Simulation summary

* K3TmU3O12 [No. 166]: r2SCAN modulus of elasticity in shear 68 GPa, Young modulus 174 GPa
* HfBeB [No. 109]: PBEsol electron-phonon-coupling-weighted log-average phonon energy 30.5 meV, defect-free London length λ_L 46 nm, ξ_0 (clean limit) 448 nm, relative spread of the superconducting gap Δ_k across the Fermi surface 22 %, electron–phonon coupling constant times mean square phonon energy 1008 meV²
* SnNbCl7 [Cm]: r2SCAN+rVV10 cell volume per atom 28 A^3/atom
* CaMgIn6 [No. 123]: r2SCAN, from the optical spectrum plasma frequency of the Drude term 7.57 eV